Computed values

| crystal | space group | case | theory | result |
|---|---|---|---|---|
| Mg2Pd8Zn | Cmmm | Cd substituting for Mg (Cd_Mg), 1 out of 6 | DFT (r2SCAN) | substitution energy 0.72 eV |
| Sn4OF6 | P2_12_12_1 | - | DFT-PBEsol | formation energy -2.08 eV/atom |
| ordered Si0.5Ge0.5C | Pmn2_1 | - | WC | hole mass (harmonic mean over directions) 0.595 m_e |
| Mg2TiIn3S8 | R-3m | Al substituting for Mg (Al_Mg), 1 out of 4 | PBEsol+DMFT | largest lasting moment of a d shell in the paramagnet 1.375 μB; largest instantaneous moment of a d shell 1.799 μB |